Computed values

Q: What does DFT-r2SCAN give for TbInSiO5 in C2/c (remark: 4f moments left out)?
A: The magnetic moment per atom is 0.00 Bohr magnetons per atom.

Task: estimate the DFT-HSE06 result for Li9Ca2AlNF13 in I4/mmm.
Answer: calculated bandgap 3.83 eV

Q: What does DFT-HSE06 give for Fr4SnTe4 in P-43m?
A: The calculated bandgap is 1.99 eV.

Task: estimate the DFT-r2SCAN result for Nb2MnCoSi2 in Pmc2_1 (remark: not an altermagnet).
Answer: current spin polarization along the optimal direction 0.00 %, largest altermagnetic splitting between spin-up and spin-down bands 0.00 eV and mean altermagnetic spin-splitting energy ⟨ΔE⟩ 0.000 eV

Task: estimate the r²SCAN+rVV10 result for ZnTi2GeS6 in Pmn21 (no spin).
Answer: mass per unit volume 3.41 g cm⁻³ and cohesive energy of the solid 4.53 eV/atom

Task: estimate the r²SCAN+rVV10 result for NaScGeS4 in C2/m.
Answer: mass per unit volume 2.74 g cm⁻³, decomposition energy (negative if stable) 53 meV per atom and cohesive energy of the solid 4.37 eV/atom

Q: What does DFT-r2SCAN give for Sc6Ge in C2/m?
A: The mass per unit volume is 3.46 g cm⁻³, the decomposition energy (negative if stable) is 66 meV per atom, the cohesive energy of the solid is 4.29 eV/atom and the total density of states (TDOS) at EF is 0.78 per eV per atom.

Q: What does DFT-r2SCAN give for CaRuSb2Te6 in Pmc21?
A: The magnetic moment per atom is 0.00 Bohr magnetons per atom.

Q: What does r²SCAN+DMFT at 600 K with a fixed double counting, paramagnetic give for Pd2TiIn in Fm-3m (double counting: fixed, bands: r2scan, kelvin: 600)?
A: The energy gap from paramagnetic DMFT is 0.0 eV, the mass renormalisation factor within DMFT is 1.21, the DMFT electronic specific heat coefficient per formula unit is 9.3 mJ/(mol K²), the maximum persistent local magnetic moment along one axis in the paramagnetic state (DMFT) is 0.25 μ_B and the maximum DMFT instantaneous local moment √⟨m_z²⟩ is 1.58 μ_B.

Task: estimate the r²SCAN+rVV10 result for AuTaSbS5 in P-1.
Answer: mean atomic volume 22.2 A^3/atom

Q: What does r²SCAN+U give for Fe2MoO6 in C2?
A: The mass per unit volume is 3.54 g cm⁻³ and the decomposition energy (negative if stable) is 163 meV per atom.

Task: estimate the DFT-r2SCAN result for PdPtZn2 in I4/mmm.
Answer: decomposition energy (negative if stable) 15 meV per atom, cohesive energy of the solid 3.79 eV/atom and total density of states (TDOS) at EF 0.28 per eV per atom

Task: estimate the r²SCAN+rVV10 result for Ni3GaAs3 in Pm.
Answer: magnetic moment per atom 0.00 Bohr magnetons per atom

Task: estimate the DFT-r2SCAN result for Cr2B in I4/mcm.
Answer: bulk elastic modulus 314 GPa

Task: estimate the r²SCAN+rVV10 result for AgCuPtS2 in P2.
Answer: mass per unit volume 8.22 g cm⁻³, decomposition energy (negative if stable) 35 meV per atom, cohesive energy of the solid 4.20 eV/atom and total density of states (TDOS) at EF 0.32 per eV per atom

Q: What does HSE06+D3 give for C28H2O2N28S12 in P-1?
A: The mass per unit volume is 1.96 g cm⁻³ and the decomposition energy (negative if stable) is 361 meV per atom.